## Mg-substituted m-phase HfO2 (P21/c) with a Mg cation fraction of 3.12% and a compensating O-vacancy fraction of 1.56%, polar-phase (111) in-plane lattice, ε∥ = +1%, this phase in its lowest-energy epitaxial orientation, single quasirandom Hf31MgO63 supercell
r2SCAN+rVV10 results
mean Bader charge of Mg: 1.76 e
mean Bader charge of Hf: 2.71 e
mean Bader charge of O: -1.36 e

## monoclinic (P21/c) ZrO2 with Mg on 3.12% of the cation sites and compensating vacancies on 1.56% of the O sites, clamped to the polar phase's (111) plane at +2% biaxial strain, in its own lowest orientation, one quasi-random Zr31MgO63 cell
r2SCAN+rVV10 results
mean Bader charge of Mg: 1.77 e
mean Bader charge of Zr: 2.67 e
mean Bader charge of O: -1.34 e